DFT results

Crystal	System	Method	Remark	Mean ICOHP of the intact back bonds to Ga before the modification (surface O bonded to 1 H of the added atoms) [eV]	Mean ICOHP of the intact back bonds to Ga after the modification (surface O bonded to 1 H of the added atoms) [eV]
HF-adsorbed β-Ga2O3(010) (rearranged, initially clean, 2.9 molecules/nm²)	periodic surface cell, 1.37 nm² in area	r2SCAN+rVV10	a rebuilt layer, which a real surface needn't reach; from a provisional projection	-6.64	-5.06